compound, case, functional, interatomic distance r(Ge-O) for the bond to the departing group [angstrom], length of the new Ge-F bond [angstrom], entering group–reaction centre–leaving group bond angle [degrees]
second intermediate along the pathway by which HF breaks the Ge–O bond of Ge(OH)-OGeOH (a cluster representing GeO) in water, "3 further explicit waters, etchant at 1 mol/L, associative path; at this point: adduct", B3LYP-D4/C-PCM, 1.874, 1.929, 92